crystal	space group	case	functional	remark	energy of formation [eV]
Ni₄CuAl₅	P4/m	neutral Al-on-Ni antisite (Al_Ni), 30-atom cell, from the pure elements	r2SCAN	-	1.81
laitakarite (Bi4Se3)	R-3m	neutral Se vacancy (3-fold site), 28-atom cell, Se-rich	MACE-MPA-0+D3(BJ) (machine-learned potential)	-	1.83
ordered Ga₀.₅Al₀.₅	Pm	neutral Ga monovacancy (V_Ga) (next to 5 Al and 7 Ga), 32-atom cell, Ga-rich	PBE	doubtful: it includes the strain energy of another functional's geometry	0.05
manganese diboride	P6/mmm	neutral B monovacancy (V_B), 24-atom cell, B-rich	LDA	doubtful: it includes the strain energy of another functional's geometry	0.71
zinc blende ZnS	F-43m	neutral Zn vacancy, 32-atom cell, Zn-rich	PBE	doubtful: it includes the strain energy of another functional's geometry	3.73
Zr₂Sn₂S₅Se₃	Cm	neutral Se-on-Sn antisite (Se_Sn) (next to 4 S and 2 Se), 24-atom cell, from the pure elements	LDA	doubtful: it includes the strain energy of another functional's geometry	1.65
La3InC	Pm-3m	neutral In vacancy, 40-atom cell, from the pure elements	PET-OMAD-S (machine-learned potential)	-	2.38
Ga₃Al₂PAs₄	Cm	neutral P-on-Al antisite (P_Al) (next to 1 As and 3 P), 30-atom cell, from the pure elements	r2SCAN	-	3.33
ordered ZrS₁.₅Te₀.₅	P3m1	neutral S monovacancy (V_S) (site 1 of 3), 24-atom cell, from the pure elements	r2SCAN+D3(BJ)-ATM+SOC	doubtful: it includes the strain energy of another functional's geometry	2.14
TaSiC2	P63mc	neutral Li interstitial, 32-atom cell, from the pure elements	PBEsol	doubtful: it includes the strain energy of another functional's geometry	0.24
ordered Ge₀.₅Si₀.₅O₂	I4̄	neutral Ge monovacancy (V_Ge), 30-atom cell, from the pure elements	r2SCAN	-	9.78
calcium hexaboride	Pm3̄m	neutral B interstitial (Bᵢ), 56-atom cell, B-rich	PBEsol	-	3.29
BiSb3Te6	Cm	neutral Bi-on-Sb antisite (site 1 of 3), 30-atom cell, from the pure elements	SevenNet-0+D3(BJ) (machine-learned potential)	-	-0.24
wurtzite magnesium telluride	P6₃mc	neutral Te monovacancy (V_Te), 36-atom cell, Te-rich	r2SCAN	-	4.13
MoCoNi₃Si₇	R3m	neutral Co interstitial (Coᵢ), 36-atom cell, from the pure elements	r2SCAN	-	-0.48
zinc silicon nitride	R3m	neutral Zn monovacancy (V_Zn), 28-atom cell, from the pure elements	PBEsol	-	3.60
GeSi11	P3m1	neutral Si vacancy (site 10 of 11), 36-atom cell, Si-rich	rVV10	doubtful: it includes the strain energy of another functional's geometry	3.33
ordered TaSe₁.₅S₀.₅	P3m1	neutral S-on-Se antisite (S_Se) (site 3 of 3), 24-atom cell, from the pure elements	PET-OMAD-S (machine-learned potential)	doubtful: it includes the strain energy of another functional's geometry	-0.45
InGa₃AlSb₅	Cm	neutral Al-on-Ga antisite (Al_Ga) (site 2 of 3), 30-atom cell, from the pure elements	r2SCAN	doubtful: it includes the strain energy of another functional's geometry	-0.05
In₃GaTeSe₃	P3m1	neutral Se interstitial (Seᵢ), 32-atom cell, from the pure elements	r2SCAN+D4	-	1.59
HfSSe	P3m1	neutral Hf monovacancy (V_Hf), under +1.5% of biaxial strain in the (0001) plane, 27-atom cell, from the pure elements	PET-OMat-S (machine-learned potential)	doubtful: it includes the strain energy of another functional's geometry	6.88
ordered Ga₁.₅Al₀.₅O₃	Cm	neutral O monovacancy (V_O) (site 2 of 6), 30-atom cell, from the pure elements	SevenNet-0 (machine-learned potential)	-	4.62
Cd5S2SeTe2	Cm	neutral Se-on-Te antisite (site 1 of 2), 30-atom cell, from the pure elements	AM05	doubtful: it includes the strain energy of another functional's geometry	-0.44
Ba₂SrTi₃O₉	Amm2	neutral Ti monovacancy (V_Ti) (site 1 of 3), 30-atom cell, from the pure elements	PBEsol	-	14.88
Pb6SSe3Te2	P3m1	neutral S vacancy, 48-atom cell, from the pure elements	SevenNet-0 (machine-learned potential)	-	1.35
spinel cadmium gallate	Fd3̄m	neutral Cd-on-Ga antisite (Cd_Ga), 28-atom cell, from the pure elements	r2SCAN+rVV10	doubtful: it includes the strain energy of another functional's geometry	4.10
ordered Mg₀.₂₅Zn₀.₇₅O	P3m1	neutral Li at an interstitial site (Liᵢ), 32-atom cell, from the pure elements	rSCAN	doubtful: it includes the strain energy of another functional's geometry	0.13
MgZnO2	R3m	neutral Mg vacancy, 28-atom cell, from the pure elements	r2SCAN	-	9.02
In₂GaAlO₆	P6̄m2	neutral O monovacancy (V_O) (next to 3 Al), 30-atom cell, from the pure elements	PBE+D3	doubtful: it includes the strain energy of another functional's geometry	6.21
Ir₄ZnAlB₄	C2/m	neutral B monovacancy (V_B) (site 1 of 2), 30-atom cell, from the pure elements	PET-OMat-S (machine-learned potential)	doubtful: it relaxed to a cell whose proportions differ from the given one's by over 8%	0.51
ordered Ta₀.₅Nb₀.₅P	Cm	neutral Ta monovacancy (V_Ta) (site 1 of 3), 36-atom cell, from the pure elements	PET-OMAD-S (machine-learned potential)	-	3.57
chalcopyrite copper aluminium diselenide	-	neutral Cu interstitial (Cuᵢ), 32-atom cell, from the pure elements	PBE+D3(BJ)	doubtful: it includes the strain energy of another functional's geometry	2.71